{"formula": "Co3Mn2Ge", "sg": "P-3m1", "case": "point defect Al_Ge, 1 in every 6 substituted", "xc": "DFT-r2SCAN", "substitution energy [eV]": -0.41}
{"formula": "ZrHfSe2Te2", "sg": "P3m1", "case": "point defect Sc_Zr (site 1 of 2), 1 in every 6 substituted", "xc": "rVV10", "density of states within about 0.4 eV of the Fermi level [states/eV per atom]": 0.251}
{"formula": "HfV2O7", "sg": "Pa-3", "case": "Zr substituting for V, 1 in 8", "xc": "DFT-r2SCAN", "net spin moment of the cell [μB]": 1, "largest spin moment on one atom [μB]": 0.127}
{"formula": "AlZn2PtY4(11-20) surface", "sg": "R-3m", "case": "film 9.9 angstroms in thickness", "xc": "DFT-r2SCAN", "surface energy [J/m²]": 1.12}
{"formula": "Zn4ScCa", "sg": "F-43m", "case": "point defect Hf_Sc, 1 in every 4 substituted", "xc": "rMS-RPBEl", "substitution energy [eV]": 0.98}
{"formula": "Ag3Ti2(100) surface", "sg": "P4/nmm", "case": "film 6.7 angstroms in thickness", "xc": "DFT-r2SCAN", "surface energy [J/m²]": 1.63}
{"formula": "NiS6F2", "sg": "C2/m", "case": "point defect Pd_Ni, 1 in every 4 substituted", "xc": "HISS", "remark": "not the ground state; doubtful: the moment doesn't fit the electron count, so bands are partly filled on this k-mesh", "calculated widest gap near the Fermi level [eV]": 1.814, "calculated gap between filled and empty levels [eV]": 0.000, "net spin moment of the cell [μB]": 7, "largest spin moment on one atom [μB]": 1.765}
{"formula": "ZnHg2Cd2Se5(100) surface", "sg": "I-4m2", "case": "film 4.2 angstroms in thickness", "xc": "DFT-HSE06", "mean distance to the nearest neighbour [Å]": 2.524, "distance between the film's outermost nuclei [Å]": 2.691, "shortest distance between two atoms [Å]": 2.379}
{"formula": "Al4Cu2AsPSe4", "sg": "C222", "xc": "BEEF-vdW", "volume [Å³ per atom]": 22.5}
{"formula": "Pd4CaSr3P4", "sg": "Pmm2", "xc": "HISS", "volume [Å³ per atom]": 21.5}
{"formula": "Pt4NiAg", "sg": "P4/mmm", "case": "(110) surface, 7.8 Å film", "xc": "DFT-HSE06", "density of states within about 0.2 eV of the Fermi level [states/eV per atom]": 0.377, "spin polarisation near the Fermi level [%]": -8.80, "largest spin moment on one atom [μB]": 1.430}
{"formula": "Y3LaCa4Te8", "sg": "R-3m", "case": "point defect S_Te (next to 3 Ca, 1 La and 2 Y), 1 in every 16 substituted", "xc": "DFT-r2SCAN", "lattice constant a [Å]": 8.803, "lattice constant c [Å]": 21.92, "mean distance from the doped site to its 6 nearest neighbours [Å]": 2.918, "change in volume per atom [%]": -1.808}
{"formula": "MnPbAgLiCl6", "sg": "R3", "xc": "DFT-PBEsol", "mean electron effective mass [electron masses]": 1.81}
{"formula": "Ag2RhMg3", "sg": "P4/mmm", "xc": "DFT-r2SCAN", "density of states within about 0.4 eV of the Fermi level [states/eV per atom]": 0.294}
{"formula": "Pt2SrAs2(010) surface", "sg": "P2_1/c", "case": "film 8.9 angstroms in thickness", "xc": "DFT-HSE06", "remark": "doubtful: the cells may differ in a second way, such as a distortion that only some of them made, so their differences needn't come from the stated change", "density of states within about 0.4 eV of the Fermi level [states/eV per atom]": 0.346}
{"formula": "In5AlAs3Sb3", "sg": "Amm2", "case": "neutral In vacancy (5-fold site), 24-atom cell, from the pure elements", "xc": "PET-OMat-S (machine-learned potential)", "formation energy [eV]": 0.36}
{"formula": "Ga2SbAs", "sg": "Cmmm", "xc": "TPSSh", "remark": "doubtful: it includes the strain energy of another functional's geometry", "energy of mixing from GaAs and GaSb in the P42/mnm structure [meV/atom]": 18.76}
{"formula": "TlVF2(11-20) surface", "sg": "R-3m", "case": "film 6.5 angstroms in thickness", "xc": "DFT-r2SCAN", "density of states within about 0.2 eV of the Fermi level [states/eV per atom]": 0.257, "spin polarisation near the Fermi level [%]": 6.83, "largest spin moment on one atom [μB]": 2.388}
{"formula": "Hf2TiSe2Te4", "case": "sheet", "xc": "DFT-r2SCAN", "work function [eV]": 5.08}
{"formula": "GaInS2(010) surface", "sg": "C2/c", "case": "film 11.9 angstroms in thickness", "xc": "DFT-r2SCAN", "mean distance to the nearest neighbour [Å]": 2.455, "distance between the film's outermost nuclei [Å]": 10.28, "shortest distance between two atoms [Å]": 2.255}
{"formula": "InPd2Ti2(100) surface", "sg": "P4/mbm", "case": "film 7.4 angstroms in thickness", "xc": "HISS", "density of states within about 0.2 eV of the Fermi level [states/eV per atom]": 0.593}
{"formula": "MgTiF6", "sg": "R-3", "case": "Zr substituting for Ti, 1 in 4", "xc": "r²SCAN+D3(BJ)-ATM", "remark": "doubtful: it includes the strain energy of another functional's geometry", "substitution energy [eV]": -1.63}
{"formula": "Ga4Sc3Ge2", "sg": "P-62m", "xc": "DFT-PBEsol", "lowest optical phonon at the zone centre (negative if imaginary) [cm⁻¹]": 63.59}
{"formula": "NiRh2", "sg": "P-3m1", "xc": "MACE-MPA-0 (machine-learned potential)", "volume [Å³ per atom]": 13.3}
{"formula": "FeHf4(100) surface", "sg": "I4/m", "case": "film 7.7 angstroms in thickness", "xc": "r²SCAN+rVV10", "work function [eV]": 3.55}
{"formula": "CaPb2", "sg": "Pnma", "xc": "MS-PBEl", "calculated band gap [eV]": 0.00}
{"formula": "Fe4Pt", "sg": "I4/m", "case": "Ga substituting for Pt, 1 in 5", "xc": "DFT-r2SCAN", "lattice constant a [Å]": 6.541, "lattice constant c [Å]": 2.936, "mean distance from the doped site to its 14 nearest neighbours [Å]": 2.709, "change in volume per atom [%]": -0.625}
{"formula": "MoW2Nb2", "sg": "Fmm2", "xc": "PET-OMAD-S (machine-learned potential)", "shear modulus (Hill average) [GPa]": 74.23, "Young's modulus (Hill average) [GPa]": 200.0, "Poisson's ratio (Hill average)": 0.347, "longitudinal speed of sound in a polycrystal [km/s]": 4.898, "transverse speed of sound in a polycrystal [km/s]": 2.369, "elastic Debye temperature [K]": 312.6}
{"formula": "Ni5Cr(101) surface", "sg": "P4/mmm", "case": "film 9.5 angstroms in thickness", "xc": "DFT-r2SCAN", "remark": "doubtful: the cells may be in different spin or electronic states, so their differences needn't come from the stated change", "net magnetic moment [μB per atom]": 0.61}
{"formula": "ZnCdGeO4", "sg": "Cm", "case": "point defect Vac_O[0] (site 2 of 8), 28-atom host supercell, chemical potentials taken from the elemental phases", "xc": "DFT-PBEsol", "remark": "doubtful: the cell isn't fully relaxed", "formation energy [eV]": 3.09}
{"formula": "Cs2V5O13", "sg": "I4mm", "case": "neutral Ne interstitial, 40-atom cell", "xc": "PBEsol+DMFT", "largest lasting moment of a d shell in the paramagnet [μB]": 0.843, "largest instantaneous moment of a d shell [μB]": 1.615}
{"formula": "Li5AlS4", "sg": "P21/m", "case": "neutral Al interstitial, 40-atom cell", "xc": "DFT-r2SCAN", "calculated widest gap near the Fermi level [eV]": 1.886, "calculated gap between filled and empty levels [eV]": 0.000}